TiBaSe3 (P4mm, tetragonal); SOGGA; ΔEf -1.43 eV atom⁻¹
V2Ta4K2O13 (C2/m, monoclinic); PBE+U; ΔEf -2.98 eV atom⁻¹
Tl4RhLaSi2 (P4/mmm, tetragonal); HSE06; ΔEf -0.11 eV atom⁻¹
CoNaRb2H6 (P-3m1, trigonal); PBEsol; ΔEf -0.26 eV atom⁻¹
HgPbSSe (P2/m, monoclinic); HSE06 (remark: doubtful: it includes the strain energy of another functional's geometry); ΔEf -0.27 eV atom⁻¹
Y5Se4S (I4/mmm); PET-OMAD-S (machine-learned potential); ΔEf -1.91 eV atom⁻¹
TaCs2Br6 (P-3m1, trigonal); MACE-MPA-0 (machine-learned potential); ΔEf -1.51 eV atom⁻¹
C7H4Br2Se (P21/m, monoclinic); r2SCAN+D3(BJ)-ATM; ΔEf 0.12 eV atom⁻¹
In3As2Sb (P31m, trigonal); PBEsol; ΔEf -0.13 eV atom⁻¹
WPd3Se5 (R3, rhombohedral); LAK (remark: doubtful: it includes the strain energy of another functional's geometry); ΔEf 0.07 eV atom⁻¹
Sn3WSe8 (P3m1, trigonal); LDA (remark: doubtful: it includes the strain energy of another functional's geometry); ΔEf -0.25 eV atom⁻¹
AlNi5Mn (P4/mmm, tetragonal); r²SCAN (remark: not the ground state; doubtful); ΔEf -0.06 eV atom⁻¹